According to r2SCAN+rVV10, AlInS2Se (space group Cmc21) has a highest phonon frequency of 517 cm-1, a highest longitudinal phonon frequency at gamma of 517 cm-1, a mean phonon frequency of 214 cm-1, a Debye temperature of the mean phonon frequency of 411 K, a widest phonon gap of 43 cm-1 and a zero point energy of 39.9 meV/atom.

At the r²SCAN level, Ag2GeTeO6 (space group P-31c) shows a highest phonon frequency of 694 cm-1, a mean phonon frequency of 346 cm-1, a Debye temperature of the mean phonon frequency of 663 K, a widest phonon gap of 57 cm-1, a zero point energy of 64.3 meV/atom and an isochoric specific heat at 298 K of 0.373 J/(g K).

According to r2SCAN+rVV10, SrLaAgS3 (space group Pnma) has a highest phonon frequency of 290 cm-1, a mean phonon frequency of 159 cm-1, a Debye temperature of the mean phonon frequency of 304 K, a widest phonon gap of 12 cm-1, a zero point energy of 29.5 meV/atom and an isochoric specific heat at 298 K of 0.328 J/(g K).

At the r²SCAN level, LiN3 (lithium azide) (space group C2/m) shows a highest phonon frequency of 2302 cm-1, a highest longitudinal phonon frequency at gamma of 2301 cm-1, a mean phonon frequency of 554 cm-1, a Debye temperature of the mean phonon frequency of 1062 K, a widest phonon gap of 722 cm-1 and a zero point energy of 103.0 meV/atom.